First-principles data

rev-vdW-DF2 run on hexagonal boron nitride, strained +1.8% in shear between [1-100] and [11-20] finished: effective mass of electrons = 0.53 m0
LDA run on Ba2ZrTiO6 [P4/mmm, tetragonal] (remark: doubtful) finished: effective mass of electrons = 0.67 m0
GGA-PBE run on In2TeO [Ima2] finished: effective mass of electrons = 0.37 m0
GGA-PBEsol run on Ge3SnO8 [P2/m] finished: effective mass of electrons = 0.20 m0
PBE+D3(BJ) run on InAl4P2As3 [R3m, rhombohedral], [0001] axis strained uniaxially by -1% finished: effective mass of electrons = 0.36 m0
GGA-PBE run on rock-salt magnesia, (001) in-plane biaxial strain of +1.6% finished: effective mass of electrons = 0.34 m0
PBE+D3 run on InGa2Al3P6 [P31m, trigonal] finished: effective mass of electrons = 0.31 m0
LAK run on InAlO3 [R3c, rhombohedral] finished: effective mass of electrons = 0.32 m0
GGA-PBEsol run on Hf2TiSnS8, 2D sheet, uniaxial strain of +1.5% in the sheet plane, transverse to the shortest primitive vector, no Poisson relaxation (remark: doubtful: the differences between the cells may be largely numerical noise or rounding) finished: effective mass of electrons = 0.35 m0
PW91 run on Mg2CdZnS4 [P3m1] finished: effective mass of electrons = 0.21 m0
r²SCAN run on Mg3Hg3S5Se [P3m1, trigonal] finished: effective mass of electrons = 0.12 m0
r²SCAN run on TiSi3O8 [C2/m, monoclinic], cell parameters taken from GeSi3O8 (remark: doubtful) finished: effective mass of electrons = 2.36 m0
r²SCAN run on Mn2YNbO6 [Cc, monoclinic] (remark: doubtful) finished: effective mass of electrons = 3.34 m0
PBE+D3(BJ) run on BiPF10 [P-1, triclinic], (010) in-plane biaxial strain of +3% finished: effective mass of electrons = 1.92 m0
r2SCAN+rVV10 run on SrAl2HfO6 [P4/mmm, tetragonal] finished: effective mass of electrons = 0.59 m0
PBE+D3(BJ) run on CdInAlO4 [R3m, rhombohedral] finished: effective mass of electrons = 0.23 m0